Calculated properties

When a PbSnO3/Ba0.5Pb0.5SnO3 heterostructure grown on Ba0.5Pb0.5SnO3(001) is calculated with a dielectric-dependent hybrid + SOC, the valence band lineup (PbSnO3 measured from Ba0.5Pb0.5SnO3) is 0.478 eV, the calculated E_g(PbSnO3) is 3.04 eV and the calculated E_g(Ba0.5Pb0.5SnO3) is 3.03 eV.

We ran HSE06 + SOC on an In0.1875Ga0.8125N/In0.125Al0.625Ga0.25N heterostructure grown on GaN(10−10) (remark: this method failed a lab check: barrier for holes) and found that its valence band lineup (In0.1875Ga0.8125N measured from In0.125Al0.625Ga0.25N) is 0.481 eV.

When Sr0.5Ca0.5SnO3/K0.5Ag0.5TaO3 on Sr0.5Ca0.5SnO3(001) is calculated with a dielectric-dependent hybrid + SOC, the valence band lineup (Sr0.5Ca0.5SnO3 measured from K0.5Ag0.5TaO3) is -0.859 eV, the calculated E_g(Sr0.5Ca0.5SnO3) is 4.62 eV and the calculated E_g(K0.5Ag0.5TaO3) is 3.57 eV.

We ran HSE06 + SOC on a ZnO/Mg0.125Zn0.875O heterostructure grown on ZnO(0001) (remark: this method failed a lab check: barrier for holes) and found that its valence band lineup (ZnO measured from Mg0.125Zn0.875O) is 0.104 eV.

When a GaSb/Cd0.3125Mg0.6875Se heterostructure grown on GaSb(110) is calculated with HSE06 + SOC, the valence band lineup (GaSb measured from Cd0.3125Mg0.6875Se) is 2.09 eV, the calculated E_g(GaSb) is 0.593 eV and the calculated E_g(Cd0.3125Mg0.6875Se) is 2.52 eV.

We ran HSE06 + SOC on an InAs0.375P0.625/Zn0.3125Mg0.6875S0.25Se0.75 heterostructure grown on InP(110) and found that its valence band lineup (InAs0.375P0.625 measured from Zn0.3125Mg0.6875S0.25Se0.75) is 1.39 eV, its calculated E_g(InAs0.375P0.625) is 0.977 eV and its calculated E_g(Zn0.3125Mg0.6875S0.25Se0.75) is 2.98 eV.

When Al0.25Ga0.75N/In0.25Al0.125Ga0.625N on ZnO(10−10) is calculated with HSE06 + SOC (remark: this method failed a lab check: barrier for holes), the valence band lineup (Al0.25Ga0.75N measured from In0.25Al0.125Ga0.625N) is -0.234 eV.

When β-AlIn0.5Ga0.5O3/β-Al0.75In0.5Ga0.75O3 on β-In0.5Ga1.5O3(001) is calculated with a dielectric-dependent hybrid + SOC (remark: this method failed a lab check: barrier for holes), the valence band lineup (β-AlIn0.5Ga0.5O3 measured from β-Al0.75In0.5Ga0.75O3) is -0.160 eV.

We ran a dielectric-dependent hybrid + SOC on a SrZr0.5Ti0.5O3/SrZr0.5Hf0.5O3 heterostructure grown on SrZr0.5Ti0.5O3(001) and found that its valence band lineup (SrZr0.5Ti0.5O3 measured from SrZr0.5Hf0.5O3) is 0.289 eV, its calculated E_g(SrZr0.5Ti0.5O3) is 4.60 eV and its calculated E_g(SrZr0.5Hf0.5O3) is 6.09 eV.

We ran HSE06 + SOC on a GaN/In0.0625Al0.4375Ga0.5N heterostructure grown on GaN(10−10) (remark: this method failed a lab check: barrier for holes) and found that its valence band lineup (GaN measured from In0.0625Al0.4375Ga0.5N) is 0.239 eV.

When SrZrO3/BaHf0.5Sn0.5O3 on SrZrO3(001) is calculated with a dielectric-dependent hybrid + SOC, the valence band lineup (SrZrO3 measured from BaHf0.5Sn0.5O3) is 0.0193 eV, the calculated E_g(SrZrO3) is 5.93 eV and the calculated E_g(BaHf0.5Sn0.5O3) is 6.64 eV.

When a BaSnO3/BaHf0.5Ti0.5O3 heterostructure grown on BaHf0.5Ti0.5O3(001) is calculated with a dielectric-dependent hybrid + SOC, the valence band lineup (BaSnO3 measured from BaHf0.5Ti0.5O3) is -0.455 eV, the calculated E_g(BaSnO3) is 3.26 eV and the calculated E_g(BaHf0.5Ti0.5O3) is 4.22 eV.

We ran a dielectric-dependent hybrid + SOC on a PbTiO3/Ba0.5Sr0.5TiO3 heterostructure grown on Ba0.5Sr0.5TiO3(001) and found that its valence band lineup (PbTiO3 measured from Ba0.5Sr0.5TiO3) is 0.820 eV, its calculated E_g(PbTiO3) is 2.44 eV and its calculated E_g(Ba0.5Sr0.5TiO3) is 3.29 eV.

We ran HSE06 + SOC on an Al0.125Ga0.875N/In0.0625Al0.9375N heterostructure grown on GaN(0001) (remark: this method failed a lab check: barrier for holes) and found that its valence band lineup (Al0.125Ga0.875N measured from In0.0625Al0.9375N) is 0.426 eV.

We ran HSE06 + SOC on a Zn0.1875Cd0.8125S/In0.1875Al0.8125As heterostructure grown on InP(110) and found that its valence band lineup (Zn0.1875Cd0.8125S measured from In0.1875Al0.8125As) is -1.15 eV, its calculated E_g(Zn0.1875Cd0.8125S) is 2.09 eV and its calculated E_g(In0.1875Al0.8125As) is 1.78 eV.

When an In0.1875Al0.625Ga0.1875N/Al0.625Ga0.375N heterostructure grown on Al0.625Ga0.375N(0001) is calculated with HSE06 + SOC (remark: this method failed a lab check: barrier for holes), the valence band lineup (In0.1875Al0.625Ga0.1875N measured from Al0.625Ga0.375N) is 0.261 eV.

We ran a dielectric-dependent hybrid + SOC on β-Al1.25In0.5Ga0.25O3/β-In0.25Ga1.75O3 on β-Ga2O3(−201) (remark: this method failed a lab check: barrier for holes) and found that its valence band lineup (β-Al1.25In0.5Ga0.25O3 measured from β-In0.25Ga1.75O3) is -0.0475 eV.

When Si0.09375Ge0.90625/Zn0.75Mg0.25S0.5Se0.3125Te0.1875 on GaAs(110) is calculated with HSE06 + SOC, the valence band lineup (Si0.09375Ge0.90625 measured from Zn0.75Mg0.25S0.5Se0.3125Te0.1875) is 1.61 eV, the calculated E_g(Si0.09375Ge0.90625) is 0.745 eV and the calculated E_g(Zn0.75Mg0.25S0.5Se0.3125Te0.1875) is 2.48 eV.

We ran a dielectric-dependent hybrid + SOC on β-Al0.25In0.25Ga1.5O3/β-Al0.25Ga1.75O3 on β-Al0.25Ga1.75O3(−201) (remark: this method failed a lab check: barrier for holes) and found that its valence band lineup (β-Al0.25In0.25Ga1.5O3 measured from β-Al0.25Ga1.75O3) is 0.117 eV.

We ran a dielectric-dependent hybrid + SOC on an AgNbO3/PbHf0.5Ti0.5O3 heterostructure grown on PbHf0.75Ge0.25O3(001) and found that its valence band lineup (AgNbO3 measured from PbHf0.5Ti0.5O3) is -0.0113 eV, its calculated E_g(AgNbO3) is 2.20 eV and its calculated E_g(PbHf0.5Ti0.5O3) is 3.27 eV.

We ran HSE06 + SOC on an AlAs0.875P0.125/AlP0.75Sb0.25 heterostructure grown on GaAs(001) and found that its valence band lineup (AlAs0.875P0.125 measured from AlP0.75Sb0.25) is -0.275 eV and its calculated E_g(AlAs0.875P0.125) is 1.97 eV.

We ran HSE06 + SOC on a Zn0.125Cd0.875S0.25Se0.75/GaSb heterostructure grown on GaSb(110) and found that its valence band lineup (Zn0.125Cd0.875S0.25Se0.75 measured from GaSb) is -1.53 eV, its calculated E_g(Zn0.125Cd0.875S0.25Se0.75) is 1.44 eV and its calculated E_g(GaSb) is 0.593 eV.

We ran a dielectric-dependent hybrid + SOC on a β-Al0.5In0.5GaO3/β-Ga2O3 heterostructure grown on β-Ga2O3(001) (remark: this method failed a lab check: barrier for holes) and found that its valence band lineup (β-Al0.5In0.5GaO3 measured from β-Ga2O3) is 0.166 eV.

We ran a dielectric-dependent hybrid + SOC on a Sr0.5Ca0.5TiO3/AgNbO3 heterostructure grown on AgNbO3(001) and found that its valence band lineup (Sr0.5Ca0.5TiO3 measured from AgNbO3) is -0.661 eV, its calculated E_g(Sr0.5Ca0.5TiO3) is 3.63 eV and its calculated E_g(AgNbO3) is 2.26 eV.